First-principles data

We ran RPBE on the (111) surface of NpAuPb (F-43m) and found that its CO adsorption energy (RPBE) is -1.10 eV.